Simulation summary

LDA run on InB3Sb2As2 (space group Amm2) finished: lowest optical phonon at the zone centre (negative if imaginary) = 25.06 cm⁻¹
PBEsol run on LiAgAl2S4 (space group I-4) finished: mean electron mass = 0.27 m_e
PBEsol run on Al2GeS (space group I-42d), -1.5% biaxial (110) strain at constant perpendicular cell length finished: energy relative to the unstrained cell = 5.073 meV/atom, mean in-plane stress, positive in tension = -2.561 GPa
PBEsol+D3(BJ) run on ordered Cd0.25Hg0.75Te (space group I-42m), +6.75% [001]/[110] shear strain finished: energy relative to the unstrained cell = 9.214 meV/atom, shear stress = 1.319 GPa
PBEsol run on BAl3SbAs3 (space group P3m1) finished: elastic constant C33 = 174.4 GPa, elastic constant C44 = 29.98 GPa, Poisson's ratio (Hill average) = 0.288, Vickers hardness (empirical estimate) = 5.283 GPa, longitudinal speed of sound in a polycrystal = 5.329 km/s, transverse speed of sound in a polycrystal = 2.906 km/s
HISS run on Co2SbAsS2 (space group P21), +3% uniaxial strain along [001] (remark: without LO-TO splitting) finished: top optical phonon = 410 cm-1
SevenNet-l3i5 (machine-learned potential) run on ScPd2Si2 (space group I4/mmm) finished: bulk modulus = 137 GPa
rMS-RPBEl run on ScAg2InO4 (space group P-3m1) finished: calculated band gap = 0.85 eV
PBEsol run on TiNbO4 (space group I-4m2), +2% uniaxial deformation along [001] finished: density of states within about 0.2 eV of the Fermi level = 0.630 states/eV per atom, spin polarisation near the Fermi level = 62.59 %, largest spin moment on one atom = 0.363 μB, energy relative to the unstrained cell = 1.097 meV/atom, uniaxial stress, positive in tension = 1.525 GPa
PBEsol run on Y6Al2O (space group Fm-3m) (remark: without LO-TO splitting) finished: top optical phonon = 385 cm-1
optB86b-vdW run on MoSi2-type Zr2Pd (space group I4/mmm) finished: energy of formation = -0.50 eV/atom
DD-PBE0 run on MgZn4SSe4 (space group R3m), at a pressure of 3 GPa finished: calculated smallest direct gap = 2.850 eV
GW (G0W0@r2SCAN) run on Sc4Al3N7 (space group R3m) finished: calculated smallest direct gap = 2.506 eV
SevenNet-0 (machine-learned potential) run on Hf2V2CN3 (space group P4/mmm) finished: energy of formation = -1.18 eV/atom
vdW-DF-cx run on WNi2 (space group Immm) (remark: without LO-TO splitting) finished: top optical phonon = 273 cm-1
PBEsol run on Rb2BaMgSb2 (space group P-4m2) finished: elastic Debye temperature = 138.8 K
AM05+SOC run on PtAl3 (space group Pm-3m) finished: density of states within about 0.2 eV of the Fermi level = 0.429 states/eV per atom, mean Fermi velocity = 6.665 10⁵ m/s
PBEsol run on SrMoF6 (space group P312), -0.8% biaxial strain in the (11-20) plane finished: lowest optical phonon at the zone centre (negative if imaginary) = -55.18 cm⁻¹
GAM run on In4NAs3 (space group Pmm2) finished: energy of formation = 0.10 eV/atom
r2SCAN+rVV10 run on HfNi5 (space group F-43m) finished: energy of formation = -0.32 eV/atom
LDA run on TlAsSe2 (space group R3m), using the TlAsTe2 cell parameters finished: lowest optical phonon at the zone centre (negative if imaginary) = 13.68 cm⁻¹
optPBE-vdW run on Sc2SbSe (space group P-6m2) finished: energy of formation = -1.29 eV/atom
PET-OMAD-S (machine-learned potential) run on In2Te5 (space group I4/m), -4.5% biaxial (001) strain at constant perpendicular cell length finished: lowest optical phonon at the zone centre (negative if imaginary) = 34.29 cm⁻¹
PBEsol run on Au2CoSnS4 (space group I-42m) finished: volume = 20.9 Å³/atom
PBEsol run on dhcp Pd finished: lowest optical phonon at the zone centre (negative if imaginary) = 57.14 cm⁻¹
PBEsol run on MgRuO4 (space group Pnc2), +1.6% biaxial strain parallel to (001) finished: volume = 10.6 Å³/atom
PBEsol run on MgZn3Zr4Rh4 (space group I4mm), -0.8% uniaxial strain along [001] finished: lowest optical phonon at the zone centre (negative if imaginary) = 56.86 cm⁻¹
r2SCAN run on Al3BP4 (space group R3m) finished: volume = 18.4 Å³/atom
LDA run on Ga2S2Se (space group Cc), -1% biaxial strain in the (001) plane finished: energy relative to the unstrained cell = 1.336 meV/atom, mean in-plane stress, positive in tension = -0.889 GPa
PBEsol run on ScTi5W2Zn4 (space group I4/mmm) finished: density of states within about 0.4 eV of the Fermi level = 0.916 states/eV per atom, spin polarisation near the Fermi level = -0.98 %, largest spin moment on one atom = 0.312 μB
GFN1-xTB (tight binding) run on GeSi3 (space group P3m1), +1.2% biaxial strain in the (0001) plane finished: volume = 23.0 Å³/atom
AM05 run on Sr3In4O9 (space group R32) (remark: doubtful: it includes the strain energy of another functional's geometry) finished: energy of formation = -1.98 eV/atom